r2SCAN+rVV10//rev-vdW-DF2 gives the reaction 3/2 RuSi(s) + Ru(chd)(CO)3(g) → 3/2 SiO2(s) + 5/2 Ru(s) + 7 C(s) + 2 CH4(g) (chd: 1,3-cyclohexadiene) (remark: this method missed its lab check, putting depositions too far uphill) an electronic reaction energy of -9.77 eV, a reaction free energy with each gas at 1 bar (200 °C) of -9.67 eV, a reaction free energy with each gas at 1 bar (300 °C) of -9.65 eV and a reaction free energy with each gas at 1 bar (400 °C) of -9.61 eV.
rev-vdW-DF2 predicts that the reaction 2 Al(CH3)3(g) + 5 MoO2Br2(g) → Mo(s) + 4 MoOBr2(g) + 2 AlBr(g) + 6 CO(g) + 9 H2(g) (remark: this method missed its lab check, putting depositions too far uphill) has an electronic reaction energy of 20.12 eV, a reaction free energy with each gas at 1 bar (200 °C) of 9.24 eV, a reaction free energy with each gas at 1 bar (300 °C) of 7.36 eV and a reaction free energy with each gas at 1 bar (400 °C) of 5.47 eV.
rev-vdW-DF2 gives the reaction 26 NiSi(s) + Ni(dmap)2(g) → 27/2 Ni2Si(s) + 1/2 Si3N4(s) + SiO2(s) + 10 SiC(s) + 12 H2(g) (dmap: 1-dimethylamino-2-propoxide) (remark: this method missed its lab check, putting depositions too far uphill) an electronic reaction energy of -7.46 eV, a reaction free energy with each gas at 1 bar (200 °C) of -16.00 eV, a reaction free energy with each gas at 1 bar (300 °C) of -17.25 eV and a reaction free energy with each gas at 1 bar (400 °C) of -18.50 eV.
rev-vdW-DF2 gives the reaction 7 CoSi(s) + Co(Me-amd)2(g) → 4 Co2Si(s) + Si3N4(s) + 7/2 C(s) + 9/2 CH4(g) (Me-amd: N,N'-dimethylacetamidinate) (remark: this method missed its lab check, putting depositions too far uphill) an electronic reaction energy of -9.24 eV, a reaction free energy with each gas at 1 bar (200 °C) of -10.96 eV, a reaction free energy with each gas at 1 bar (300 °C) of -11.24 eV and a reaction free energy with each gas at 1 bar (400 °C) of -11.51 eV.
rev-vdW-DF2 predicts that the reaction Ir(C2H4)2(acac)(g) → Ir(s) + 2 C2H4(g) + 3/2 C2H2(g) + 2 CO(g) + 2 H2(g) (acac: acetylacetonate) (remark: this method missed its lab check, putting depositions too far uphill) has an electronic reaction energy of 6.45 eV, a reaction free energy with each gas at 1 bar (200 °C) of 1.00 eV, a reaction free energy with each gas at 1 bar (300 °C) of 0.03 eV and a reaction free energy with each gas at 1 bar (400 °C) of -0.94 eV.
r2SCAN+rVV10//rev-vdW-DF2 predicts that the reaction Ti(CH3)2Cp2(g) + 2 SiCl4(g) + 8 H2(g) → TiSi2(s) + 6 C2H4(g) + 8 HCl(g) (remark: this method missed its lab check, putting depositions too far uphill) has an electronic reaction energy of 7.57 eV, a reaction free energy with each gas at 1 bar (200 °C) of 4.96 eV, a reaction free energy with each gas at 1 bar (300 °C) of 4.32 eV and a reaction free energy with each gas at 1 bar (400 °C) of 3.71 eV.
RPBE//rev-vdW-DF2 predicts that the reaction IrH(PF3)4(g) + 5 AlH3(N(CH3)3)(g) → IrAl(s) + 4 AlF3(g) + 5 N(CH3)3(g) + 2 H2(g) + 4 PH3(g) (remark: this method missed its lab check, putting depositions too far uphill) has an electronic reaction energy of -11.13 eV, a reaction free energy with each gas at 1 bar (200 °C) of -17.83 eV, a reaction free energy with each gas at 1 bar (300 °C) of -19.15 eV and a reaction free energy with each gas at 1 bar (400 °C) of -20.45 eV.
optB88-vdW//rev-vdW-DF2 predicts that the reaction Ru(C2H5)Cp(CO)2(g) + 7 O2(g) → Ru(s) + 7 CO2(g) + 2 CO(g) + 5 H2(g) (remark: this method missed its lab check, putting depositions too far uphill) has an electronic reaction energy of -25.97 eV, a reaction free energy with each gas at 1 bar (200 °C) of -30.18 eV, a reaction free energy with each gas at 1 bar (300 °C) of -30.88 eV and a reaction free energy with each gas at 1 bar (400 °C) of -31.60 eV.
rev-vdW-DF2 predicts that the reaction NiCp(NO)(g) + 4 SiHCl3(g) + 4 H2(g) → NiSi(s) + CpH(g) + 3 SiCl2(g) + 6 HCl(g) + NH3(g) + H2O(g) (remark: this method missed its lab check, putting depositions too far uphill) has an electronic reaction energy of 4.68 eV, a reaction free energy with each gas at 1 bar (200 °C) of 2.42 eV, a reaction free energy with each gas at 1 bar (300 °C) of 1.89 eV and a reaction free energy with each gas at 1 bar (400 °C) of 1.37 eV.
RPBE//rev-vdW-DF2 predicts that the reaction 3 Ir(CH2CHCH2)(CO)3(g) + 5/3 Si3H8(g) → Ir3Si5(s) + 3 CH3CHCH2(g) + 9 CO(g) + 31/6 H2(g) (remark: this method missed its lab check, putting depositions too far uphill) has an electronic reaction energy of -1.36 eV, a reaction free energy with each gas at 1 bar (200 °C) of -9.24 eV, a reaction free energy with each gas at 1 bar (300 °C) of -10.77 eV and a reaction free energy with each gas at 1 bar (400 °C) of -12.29 eV.
optB88-vdW//rev-vdW-DF2 gives the reaction 2 Ni(Me-amd)2(g) + 1/2 Si2H6(g) → Ni2Si(s) + 4 CH3CHNCH3(g) + 4 HCN(g) + 7/2 H2(g) (Me-amd: N,N'-dimethylacetamidinate) (remark: this method missed its lab check, putting depositions too far uphill) an electronic reaction energy of 3.95 eV, a reaction free energy with each gas at 1 bar (200 °C) of -3.21 eV, a reaction free energy with each gas at 1 bar (300 °C) of -4.49 eV and a reaction free energy with each gas at 1 bar (400 °C) of -5.77 eV.
RPBE//rev-vdW-DF2 predicts that the reaction Rh(C2H4)2Cp(g) + 3/2 SiH2Cl2(g) → RhSi(s) + CpH(g) + 1/2 SiCl2(g) + 2 C2H4(g) + 2 HCl(g) (remark: this method missed its lab check, putting depositions too far uphill) has an electronic reaction energy of 0.50 eV, a reaction free energy with each gas at 1 bar (200 °C) of -1.67 eV, a reaction free energy with each gas at 1 bar (300 °C) of -2.10 eV and a reaction free energy with each gas at 1 bar (400 °C) of -2.52 eV.
RPBE//rev-vdW-DF2 predicts that the reaction Co(acac)3(g) + 2 SiH4(g) → CoSi2(s) + 6 C2H4(g) + 3 CO2(g) + 5/2 H2(g) (acac: acetylacetonate) (remark: this method missed its lab check, putting depositions too far uphill) has an electronic reaction energy of 0.21 eV, a reaction free energy with each gas at 1 bar (200 °C) of -6.21 eV, a reaction free energy with each gas at 1 bar (300 °C) of -7.46 eV and a reaction free energy with each gas at 1 bar (400 °C) of -8.70 eV.
rev-vdW-DF2 gives the reaction Rh(acac)(CO)2(g) + 3 N2O(g) → Rh(s) + 7 CO(g) + 7/2 H2(g) + 3 N2(g) (acac: acetylacetonate) (remark: this method missed its lab check, putting depositions too far uphill) an electronic reaction energy of 1.42 eV, a reaction free energy with each gas at 1 bar (200 °C) of -6.34 eV, a reaction free energy with each gas at 1 bar (300 °C) of -7.70 eV and a reaction free energy with each gas at 1 bar (400 °C) of -9.07 eV.
r2SCAN+rVV10//rev-vdW-DF2 gives the reaction Ni(dmap)2(g) + 3 SiH2Cl2(g) → NiSi2(s) + CH3N(CH3)CH2C(CH3)O(g) + CH3NCH2(g) + SiCl2(g) + 3/2 C2H2(g) + 5/2 H2(g) + 4 HCl(g) + H2O(g) (dmap: 1-dimethylamino-2-propoxide) (remark: this method missed its lab check, putting depositions too far uphill) an electronic reaction energy of 9.78 eV, a reaction free energy with each gas at 1 bar (200 °C) of 3.09 eV, a reaction free energy with each gas at 1 bar (300 °C) of 1.87 eV and a reaction free energy with each gas at 1 bar (400 °C) of 0.65 eV.
r2SCAN+rVV10//rev-vdW-DF2 gives the reaction 3 Mo((CH3)3CN)2(N(CH3)2)2(g) + SiH3CH3(g) → Mo3Si(s) + 6 CH3C(CH2)CH3(g) + 6 CH3NCH2(g) + HCN(g) + 17/2 H2(g) + 5/2 N2(g) (remark: this method missed its lab check, putting depositions too far uphill) an electronic reaction energy of 13.91 eV, a reaction free energy with each gas at 1 bar (200 °C) of -2.42 eV, a reaction free energy with each gas at 1 bar (300 °C) of -5.29 eV and a reaction free energy with each gas at 1 bar (400 °C) of -8.18 eV.
RPBE//rev-vdW-DF2 gives the reaction 2 Ru(chd)(CO)3(g) + 6 SiH3Cl(g) → Ru2Si3(s) + 2 chd(g) + 3 SiCl2(g) + 6 CO(g) + 9 H2(g) (chd: 1,3-cyclohexadiene) (remark: this method missed its lab check, putting depositions too far uphill) an electronic reaction energy of 5.71 eV, a reaction free energy with each gas at 1 bar (200 °C) of -2.54 eV, a reaction free energy with each gas at 1 bar (300 °C) of -4.08 eV and a reaction free energy with each gas at 1 bar (400 °C) of -5.62 eV.
RPBE//rev-vdW-DF2 predicts that the reaction of MoO2Br2(g) with 3 SiH4(g) to give MoSi2(s), SiBr2(g), 4 H2(g) and 2 H2O(g) (remark: this method missed its lab check, putting depositions too far uphill) has an electronic reaction energy of -0.66 eV, a reaction free energy with each gas at 1 bar (200 °C) of -2.10 eV, a reaction free energy with each gas at 1 bar (300 °C) of -2.44 eV and a reaction free energy with each gas at 1 bar (400 °C) of -2.78 eV.
optB88-vdW//rev-vdW-DF2 predicts that the reaction 3 Rh(C2H4)2Cp(g) + 4 SiH4(g) → Rh3Si4(s) + 3 CpH(g) + 6 C2H4(g) + 13/2 H2(g) (remark: this method missed its lab check, putting depositions too far uphill) has an electronic reaction energy of -4.29 eV, a reaction free energy with each gas at 1 bar (200 °C) of -10.01 eV, a reaction free energy with each gas at 1 bar (300 °C) of -11.13 eV and a reaction free energy with each gas at 1 bar (400 °C) of -12.25 eV.
rev-vdW-DF2 gives the reaction Ti(N(CH3)2)2Cl2(g) + 3 Al(CH3)3(g) → Al3Ti(s) + 2 CH3NCH2(g) + 9/2 C2H6(g) + 2 HCl(g) (remark: this method missed its lab check, putting depositions too far uphill) an electronic reaction energy of 1.75 eV, a reaction free energy with each gas at 1 bar (200 °C) of -0.03 eV, a reaction free energy with each gas at 1 bar (300 °C) of -0.40 eV and a reaction free energy with each gas at 1 bar (400 °C) of -0.75 eV.
optB88-vdW//rev-vdW-DF2 gives the reaction CoCl2(g) + H2O(g) → Co(s) + 1/2 O2(g) + 2 HCl(g) (remark: this method missed its lab check, putting depositions too far uphill) an electronic reaction energy of 1.11 eV, a reaction free energy with each gas at 1 bar (200 °C) of 0.84 eV, a reaction free energy with each gas at 1 bar (300 °C) of 0.81 eV and a reaction free energy with each gas at 1 bar (400 °C) of 0.79 eV.
optB88-vdW//rev-vdW-DF2 predicts that the reaction Co(acac)2(g) + 3 AlH(CH3)2(g) → CoAl(s) + 2 AlH2(CH3)(g) + 2 CH2CCHCCH(g) + 4 CO(g) + 17/2 H2(g) (acac: acetylacetonate) (remark: this method missed its lab check, putting depositions too far uphill) has an electronic reaction energy of 14.80 eV, a reaction free energy with each gas at 1 bar (200 °C) of 4.57 eV, a reaction free energy with each gas at 1 bar (300 °C) of 2.88 eV and a reaction free energy with each gas at 1 bar (400 °C) of 1.18 eV.
RPBE//rev-vdW-DF2 predicts that the reaction 4 TaSi2(s) + Ta((CH3)3CN)(N(CH3)2)3(g) → Si3N4(s) + 5 SiC(s) + 5 TaC(s) + 27/2 H2(g) (remark: this method missed its lab check, putting depositions too far uphill) has an electronic reaction energy of -2.10 eV, a reaction free energy with each gas at 1 bar (200 °C) of -11.34 eV, a reaction free energy with each gas at 1 bar (300 °C) of -12.65 eV and a reaction free energy with each gas at 1 bar (400 °C) of -13.98 eV.
RPBE//rev-vdW-DF2 gives the reaction 9 Mo(s) + Al(CH3)3(g) → Mo3Al(s) + 3 Mo2C(s) + 9/2 H2(g) (remark: this method missed its lab check, putting depositions too far uphill) an electronic reaction energy of -0.38 eV, a reaction free energy with each gas at 1 bar (200 °C) of -2.64 eV, a reaction free energy with each gas at 1 bar (300 °C) of -2.94 eV and a reaction free energy with each gas at 1 bar (400 °C) of -3.25 eV.
rev-vdW-DF2 predicts that the reaction 1/3 Rh(s) + CH3CH2I(g) → 1/3 RhI3(s) + 3/4 C(s) + 5/4 CH4(g) (remark: not checked against measurements) has an electronic reaction energy of -1.23 eV, a reaction free energy with each gas at 1 bar (200 °C) of -1.23 eV, a reaction free energy with each gas at 1 bar (300 °C) of -1.22 eV and a reaction free energy with each gas at 1 bar (400 °C) of -1.21 eV.
RPBE//rev-vdW-DF2 gives the reaction Cu(acac)2(g) + 2 [Al(N(CH3)2)3]2(g) + 4 H2(g) → CuAl2(s) + 2 Al(N(CH3)2)2(acac)(g) + 8 HN(CH3)2(g) (acac: acetylacetonate) (remark: this method missed its lab check, putting depositions too far uphill) an electronic reaction energy of -2.72 eV, a reaction free energy with each gas at 1 bar (200 °C) of -5.50 eV, a reaction free energy with each gas at 1 bar (300 °C) of -6.19 eV and a reaction free energy with each gas at 1 bar (400 °C) of -6.85 eV.
rev-vdW-DF2 gives the reaction 8/7 MoSi2(s) + MoBr4(g) → 3/7 Mo5Si3(s) + SiBr4(g) (remark: this method missed its lab check, putting depositions too far uphill) an electronic reaction energy of -1.67 eV, a reaction free energy with each gas at 1 bar (200 °C) of -1.53 eV, a reaction free energy with each gas at 1 bar (300 °C) of -1.50 eV and a reaction free energy with each gas at 1 bar (400 °C) of -1.47 eV.
optB88-vdW//rev-vdW-DF2 predicts that the reaction TiSi(s) + SiH4(g) → TiSi2(s) + 2 H2(g) (remark: not checked against measurements) has an electronic reaction energy of -0.10 eV, a reaction free energy with each gas at 1 bar (200 °C) of -0.64 eV, a reaction free energy with each gas at 1 bar (300 °C) of -0.74 eV and a reaction free energy with each gas at 1 bar (400 °C) of -0.84 eV.
RPBE//rev-vdW-DF2 predicts that the reaction Ni(PF3)4(g) + 1/2 [Al(N(CH3)2)3]2(g) → NiAl(s) + 4 PF3(g) + 3 CH3NCH2(g) + 3/2 H2(g) (remark: this method missed its lab check, putting depositions too far uphill) has an electronic reaction energy of 4.11 eV, a reaction free energy with each gas at 1 bar (200 °C) of -1.96 eV, a reaction free energy with each gas at 1 bar (300 °C) of -3.05 eV and a reaction free energy with each gas at 1 bar (400 °C) of -4.13 eV.
rev-vdW-DF2 gives Pt(PF3)4(g) → Pt(s) + 4 PF3(g) (remark: this method missed its lab check, putting depositions too far uphill) an electronic reaction energy of 1.66 eV, a reaction free energy with each gas at 1 bar (200 °C) of -0.88 eV, a reaction free energy with each gas at 1 bar (300 °C) of -1.35 eV and a reaction free energy with each gas at 1 bar (400 °C) of -1.81 eV.
rev-vdW-DF2 predicts that the reaction 1/2 [NiCl2]2(g) + 1/2 SiH2Cl2(g) → Ni(s) + 1/2 SiCl4(g) + HCl(g) (remark: this method missed its lab check, putting depositions too far uphill) has an electronic reaction energy of -1.67 eV, a reaction free energy with each gas at 1 bar (200 °C) of -1.74 eV, a reaction free energy with each gas at 1 bar (300 °C) of -1.75 eV and a reaction free energy with each gas at 1 bar (400 °C) of -1.77 eV.
r2SCAN+rVV10//rev-vdW-DF2 gives the reaction Ru(tmm)(CO)3(g) + 1/2 Si2H6(g) → RuSi(s) + 2 C2H4(g) + 3 CO(g) + 1/2 H2(g) (tmm: trimethylenemethane) (remark: this method missed its lab check, putting depositions too far uphill) an electronic reaction energy of 1.34 eV, a reaction free energy with each gas at 1 bar (200 °C) of -1.54 eV, a reaction free energy with each gas at 1 bar (300 °C) of -2.11 eV and a reaction free energy with each gas at 1 bar (400 °C) of -2.68 eV.